First-principles data

Q: What does r2SCAN+rVV10 give for a nonpolar o-phase (Pbcn) ZrO2 (111) film with 3 layers of metal ions and vacuum on both sides (bare slab, Miller indices for a 5.0 × 5.6 × 5.2 Å cell) (remark: not checked against measurements; the Pbcn crystal isn't quite a minimum; it may have no barrier to the lower form; only metastable; the k-mesh can miss a band edge)?
A: The χ (from bulk CBM, face with higher E_vac) is 2.59 eV and the electron affinity from the bulk CBM at the surface with the lower vacuum level is 2.14 eV.

Task: estimate the one-shot HSE06 on r2SCAN+rVV10 orbitals and geometries result for brookite TiO2(111) (Pbca, free-standing slab, 4 cation layers) (indexed with a = 9.2 Å, b = 5.4 Å, c = 5.1 Å, coverage of 4 HF per 74 Å² on each surface) (remark: not checked against measurements; sensitive to the arrangement of H; one-shot gaps come out too wide in this compound; the k-mesh can miss a band edge).
Answer: electron affinity referenced to the mean vacuum level of the two surfaces 4.48 eV and computed electronic band gap (counting any surface states) 4.4 eV

Q: What does one-shot HSE06 on r2SCAN+rVV10 orbitals and geometries give for the 5-cation-layer CeO2(111) slab (fluorite, Fm-3m) in vacuum (surface loading of 3 HF for every 51 Å² of each face) (remark: not checked against measurements; sensitive to the arrangement of H; one-shot gaps come out too wide in this compound; the k-mesh can miss a band edge)?
A: The mean electron affinity χ of the two faces, referenced to the bulk conduction band minimum is 4.05 eV.

Task: estimate the one-shot HSE06 on r2SCAN+rVV10 orbitals and geometries result for a free-standing (010) film of 6 cation layers cut from polar orthorhombic (Pca21) HfO2 (polar axis c, with 2 × (O replaced by NH) on each face per 26 Å² cell) (remark: not checked against measurements; sensitive to the arrangement of H; the k-mesh can miss a band edge).
Answer: mean electron affinity χ of the two faces, referenced to the bulk conduction band minimum 0.71 eV

Q: What does one-shot HSE06 on r2SCAN+rVV10 orbitals and geometries give for a substrate-free Hf0.5Zr0.5O2 film 8 cation layers thick, cut parallel to the (011) plane of the antipolar Pbca crystal (hkl relative to a 10.0 Å × 5.2 Å × 5.1 Å cell, alternating Hf and Zr cation planes, each surface covered with 3 H2O per 73 Å² cell) (remark: not checked against measurements; sensitive to the arrangement of H; the k-mesh can miss a band edge)?
A: The χ (from bulk CBM, face with higher E_vac) is 1.93 eV and the electron affinity from the bulk CBM at the surface with the lower vacuum level is 1.81 eV.